At the optB88-vdW//rev-vdW-DF2 level, the reaction CH3CH2OH* → CH2CH2OH* + H* on Ir(111) precovered with 7.8 CO per nm² (1.03 nm² cell) (remark: not checked against measurements; the layer rearranges into a higher form than its reference, and a lower one may exist) shows a reaction energy E_rxn, non-interacting separate adsorbates of 0.48 eV.